Computed values

We ran HSE06 hybrid DFT on a substitutional Pb impurity at the Ca site in α-CaF$_2$ and found that its distance between Pb and its nearest neighbor F in the +2 charge state is 2.17 angstrom, its displacement of Pb from the lattice site in charge state +2 is 0.00 angstrom, its distance between Pb and its nearest neighbor F in the 0 charge state is 2.48 angstrom, its displacement of Pb from the lattice site in charge state 0 is 0.01 angstrom, its distance between Pb and its nearest neighbor F in the -2 charge state is 2.50 angstrom and its displacement of Pb from the lattice site in charge state -2 is 0.33 angstrom.